Calculated properties

MgAl6GeP8 (Pm, No. 6) was studied in derived from HSE06, and from the study of doping limits (r²SCAN, against HSE06's band edges), where its energy difference between the n-type and p-type doping limits equals 0.39 eV.
Li2CdSiTe4 (Pmn21, No. 31) was studied in derived from HSE06+D3, and from the study of doping limits (r²SCAN, against HSE06's band edges), where its energy difference between the n-type and p-type doping limits equals 0.74 eV.
Within derived from HSE06, and from the study of doping limits (r²SCAN+rVV10, against HSE06's band edges), VO2Br (P21/m) is found to have an energy difference between the n-type and p-type doping limits of 1.83 eV.
K27Li5Si32 (R3, No. 146) was studied in derived from HSE06, and from the study of doping limits (r²SCAN, against HSE06's band edges), where its energy difference between the n-type and p-type doping limits equals -0.26 eV.
Within derived from HSE06, and from the study of doping limits (r²SCAN, against HSE06's band edges), Mg5Ga2Se8 (P2, No. 3) is found to have an energy difference between the n-type and p-type doping limits of 1.10 eV.
Ag2InGaSe4 (I-4, No. 82) was studied in derived from HSE06, and from the study of doping limits (r²SCAN+rVV10, against HSE06's band edges), where its energy difference between the n-type and p-type doping limits equals 1.07 eV.
ZnGa2Se4 (C2) was studied in derived from HSE06, and from the study of doping limits (r²SCAN+rVV10, against HSE06's band edges), where its energy difference between the n-type and p-type doping limits equals 0.78 eV.
Within derived from HSE06, and from the study of doping limits (r²SCAN, against HSE06's band edges), Y2MoN4 (Pnma, No. 62) is found to have an energy difference between the n-type and p-type doping limits of 2.54 eV.
Within derived from HSE06, and from the study of doping limits (r²SCAN+rVV10, against HSE06's band edges), SrNdSbS4 (Pnma, No. 62) is found to have an energy difference between the n-type and p-type doping limits of 0.43 eV.
Within derived from HSE06, and from the study of doping limits (r²SCAN, against HSE06's band edges), Zn2ZrTiN4 (Pc, No. 7) is found to have an energy difference between the n-type and p-type doping limits of 0.64 eV.
GaAl3Te5 (R32, No. 155) was studied in derived from HSE06, and from the study of doping limits (r²SCAN+rVV10, against HSE06's band edges), where its energy difference between the n-type and p-type doping limits equals 0.05 eV.
Within derived from HSE06, and from the study of doping limits (r²SCAN+rVV10, against HSE06's band edges), Li12HgCd5S12 (C2, No. 5) is found to have an energy difference between the n-type and p-type doping limits of 0.89 eV.
Within derived from HSE06, and from the study of doping limits (r²SCAN+rVV10, against HSE06's band edges), Mg6NbSb2N9 (C2/m, No. 12) is found to have an energy difference between the n-type and p-type doping limits of 0.43 eV.
Al3SbTe3 (Pna21, No. 33) was studied in derived from HSE06, and from the study of doping limits (r²SCAN+rVV10, against HSE06's band edges), where its energy difference between the n-type and p-type doping limits equals 1.20 eV.
Li3TaSe4 (P-43m, No. 215) was studied in derived from HSE06, and from the study of doping limits (r²SCAN+rVV10, against HSE06's band edges), where its energy difference between the n-type and p-type doping limits equals 1.50 eV.
SrY2Se4 (Pnma, No. 62) was studied in derived from HSE06, and from the study of doping limits (r²SCAN+rVV10, against HSE06's band edges), where its energy difference between the n-type and p-type doping limits equals 2.83 eV.